{"compound": "antipolar orthorhombic (Pbca) HfO2 with Y on 6.25% of the cation sites and compensating vacancies on 1.56% of the O sites", "system": "clamped to the polar phase's (001) plane at -2% biaxial strain, in its own lowest orientation, one quasi-random Hf30Y2O63 cell", "method": "r²SCAN+rVV10", "average Bader charge of Y [e]": 2.25, "average Bader charge of Hf [e]": 2.72, "average Bader charge of O [e]": -1.37}